Simulation summary

Task: estimate the r2SCAN+rVV10 result for TiN(001) on HfO2(110) (polar orthorhombic hafnia structure) (remark: this method failed a lab check: a work of adhesion's change between two substrates).
Answer: work of separation 1.56 J/m², work of adhesion (at most twice the metal's surface energy) 1.56 J/m² and contact angle 97 degrees

Task: estimate the r2SCAN+rVV10 result for NbRu(101) on a Hf(10-11) substrate.
Answer: work of separation 4.28 J/m², shortest distance across 2.61 Å and contact potential 0.46 eV

Q: What does r2SCAN+rVV10 give for ZnGeAs2(101) on a CdSnP2(101) substrate, lattice match 3?
A: The work of separation is 1.66 J/m², the shortest distance across is 2.34 Å and the interface dipole is 0.17 eV.

Task: estimate the r2SCAN+rVV10 result for AlNbO4(20-1) on an Y3GaO6(110) substrate.
Answer: work of separation 0.80 J/m², shortest distance across 1.89 Å and interface dipole 0.38 eV